Simulation summary

At the r2SCAN+rVV10 level, the reaction Si (adatom) + Ge (top layer) → Si (top layer) + Ge (adatom) (an adatom's exchange into the top layer) on bare germanium (001) wafer surface, 2×1 reconstructed (lateral cell area of 2.56 nm²) shows a ZPVE correction to the activation barrier of -0.01 eV and a ΔZPE of reaction of 0.00 eV. According to r2SCAN+rVV10, the etch step (*Si)3SiH + HCl(g) → (*Si)3SiCl + H2(g) (HCl replacing H) on Si(111), with one H on each top Si atom (1.15 nm² cell) has a zero-point vibrational energy correction to the barrier from the adsorbed state of -0.03 eV, a ZPE correction to E_TS (referenced to separated reactants) of -0.01 eV, a ΔZPE_ads (before reaction) of 0.02 eV and a ZPE(separated products) − ZPE(separated reactants) of -0.08 eV. At the r2SCAN+rVV10 level, the etch step (*O)2SiF2 + F(g) → (*O)SiF3 + *O• (F• breaking the Si-O back bond, from the Si side) on a-SiO2 with 4.1 F/nm² (four-coordinate silicon site, initial bond distances 1.56 and 1.58 Å to fluorine, 1.60 and 1.61 Å to oxygen, 1.45 nm² cell) (remark: one patch of a glass that a learned potential made; one site of one small amorphous model; the saddle covers only a later part of the step; the surface is metastable, as it has a lower form) shows a zero-point vibrational energy correction to the reaction barrier from the path's starting geometry of 0.01 eV and a ZPE correction to E_TS (referenced to separated reactants) of 0.01 eV.